First-principles data

Calculations on Al₃As₃InSb (P3m1) (ε_biax = -2% in the (0001) plane) with TM yield a harmonic average of the effective mass of holes over crystal directions of 0.254 mₑ.